formula & space group & system & theory & remark & result \\
\hline
Ti2GaC MAX phase & P63/mmc & +3% biaxial strain in the (11-20) plane, other dimensions held & PBEsol & - & density of states within about 0.2 eV of the Fermi level 0.339 states/eV per atom; energy relative to the unstrained cell 23.68 meV/atom; mean in-plane stress, positive in tension 9.772 GPa \\
CaNiBr$_6$ & #148 & - & LDA & doubtful: the gap is so narrow that the bands may be inverted & mean electron mass 1.98 electron masses \\